Relaxed structures from a DFT study of Ir(acac)(CO)2 adsorbed on Ir(211) precovered with 7.7 CO per nm²

They can include metastable forms and reference structures, such as a clean host or a free molecule. Learned potentials proposed many of the starting structures, and made any amorphous part.

A slab (C21H7Ir121O18), relaxed in rev-vdW-DF2 with the first 60 atoms held:
167
Lattice="13.643 0 0 -2.7286 13.3674 0 0 0 32.5" pbc="T T F"
Ir 6.822 0 6
Ir -0.273 1.337 6
Ir 6.276 2.674 6
Ir -0.819 4.01 6
Ir 5.73 5.347 6
Ir -1.364 6.684 6
Ir 5.184 8.02 6
Ir -1.91 9.357 6
Ir 4.639 10.694 6
Ir -2.456 12.031 6
Ir 2.183 0.446 6.788
Ir 8.732 1.782 6.788
Ir 1.637 3.119 6.788
Ir 8.186 4.456 6.788
Ir 1.091 5.792 6.788
Ir 7.64 7.129 6.788
Ir 0.546 8.466 6.788
Ir 7.094 9.803 6.788
Ir 0 11.139 6.788
Ir 6.549 12.476 6.788
Ir 11.187 0.891 7.575
Ir 4.093 2.228 7.575
Ir 10.642 3.565 7.575
Ir 3.547 4.901 7.575
Ir 10.096 6.238 7.575
Ir 3.002 7.575 7.575
Ir 9.55 8.912 7.575
Ir 2.456 10.248 7.575
Ir 9.004 11.585 7.575
Ir 1.91 12.922 7.575
Ir 0 0 8.363
Ir 6.549 1.337 8.363
Ir -0.546 2.674 8.363
Ir 6.003 4.01 8.363
Ir -1.091 5.347 8.363
Ir 5.457 6.684 8.363
Ir -1.637 8.02 8.363
Ir 4.912 9.357 8.363
Ir -2.183 10.694 8.363
Ir 4.366 12.031 8.363
Ir 9.004 0.446 9.151
Ir 1.91 1.782 9.151
Ir 8.459 3.119 9.151
Ir 1.364 4.456 9.151
Ir 7.913 5.792 9.151
Ir 0.819 7.129 9.151
Ir 7.367 8.466 9.151
Ir 0.273 9.803 9.151
Ir 6.822 11.139 9.151
Ir -0.273 12.476 9.151
Ir 4.366 0.891 9.938
Ir 10.914 2.228 9.938
Ir 3.82 3.565 9.938
Ir 10.369 4.901 9.938
Ir 3.274 6.238 9.938
Ir 9.823 7.575 9.938
Ir 2.729 8.912 9.938
Ir 9.277 10.248 9.938
Ir 2.183 11.585 9.938
Ir 8.732 12.922 9.938
Ir 13.347 1.334 10.707
Ir 6.252 2.673 10.712
Ir 12.8 4.01 10.716
Ir 5.717 5.348 10.713
Ir 12.266 6.682 10.713
Ir 5.159 8.017 10.718
Ir 11.71 9.349 10.716
Ir 4.624 10.689 10.711
Ir 11.172 12.025 10.703
Ir 4.069 13.361 10.712
Ir 2.165 0.443 11.468
Ir 8.714 1.78 11.469
Ir 1.615 3.128 11.477
Ir 8.164 4.464 11.487
Ir 1.075 5.781 11.495
Ir 7.622 7.122 11.491
Ir 0.527 8.468 11.496
Ir 7.075 9.804 11.494
Ir -0.018 11.121 11.48
Ir 6.53 12.461 11.481
Ir 11.194 0.883 12.288
Ir 4.102 2.234 12.293
Ir 10.64 3.571 12.297
Ir 3.538 4.9 12.3
Ir 10.093 6.233 12.308
Ir 3.001 7.577 12.308
Ir 9.544 8.907 12.298
Ir 2.445 10.248 12.3
Ir 8.999 11.585 12.294
Ir 1.914 12.92 12.292
Ir 0.016 0.004 13.084
Ir 6.551 1.338 13.109
Ir 13.088 2.662 13.079
Ir 6.002 3.994 13.076
Ir 12.542 5.351 13.083
Ir 5.447 6.693 13.085
Ir 12.002 8.011 13.084
Ir 4.908 9.345 13.086
Ir 11.45 10.701 13.078
Ir 4.359 12.048 13.074
Ir 8.962 0.447 13.766
Ir 1.873 1.764 13.762
Ir 8.421 3.096 13.774
Ir 0.789 7.123 13.783
Ir 7.341 8.463 13.78
Ir -0.319 12.479 13.762
Ir 1.281 4.434 13.992
Ir 7.832 5.779 13.995
Ir 0.188 9.791 13.993
Ir 6.74 11.133 13.982
Ir 4.224 0.863 14.629
Ir 10.791 2.193 14.623
Ir 3.851 3.562 14.586
Ir 10.373 4.883 14.594
Ir 3.246 6.238 14.601
Ir 9.816 7.582 14.594
Ir 2.705 8.904 14.601
Ir 9.246 10.236 14.598
Ir 2.22 11.605 14.589
Ir 8.811 12.947 14.591
C -0.402 9.739 15.745
C 0.741 4.235 15.75
C 7.273 5.732 15.754
C 6.209 11.036 15.751
C 9.727 13.222 16.186
C 4.441 3.51 16.349
C 2.778 11.944 16.332
C 3.687 0.76 16.408
C 10.465 1.949 16.436
C 10.754 4.82 16.417
C 10.089 7.624 16.438
C 3.37 6.201 16.46
C 2.817 9.042 16.456
C 9.263 10.378 16.456
O -0.759 9.708 16.843
O 0.427 4.112 16.855
O 6.948 5.729 16.863
O 5.909 10.957 16.863
O 13.112 0.05 17.119
O 4.87 3.485 17.424
O 3.191 12.174 17.389
O 3.299 0.684 17.493
O 11.024 4.79 17.542
O 10.224 1.776 17.554
O 3.451 6.179 17.613
O 10.285 7.662 17.577
O 2.896 9.123 17.607
O 9.264 10.469 17.609
H 7.445 2.404 18.564
H 8.4 3.927 18.55
C 7.758 3.272 19.156
H 6.867 3.859 19.426
H 8.117 0.794 20.118
C 8.49 2.873 20.402
C 8.577 1.528 20.777
O 8.988 3.865 21.061
H 5.945 12.365 21.5
C 9.208 1.052 21.932
H 7.554 12.604 22.247
C 6.51 12.95 22.233
O 10.331 6.787 22.738
O 9.799 1.786 22.814
Ir 10.019 3.803 22.808
C 10.219 5.639 22.776
H 6.102 12.774 23.239
C 10.956 3.734 24.399
O 11.536 3.677 25.395
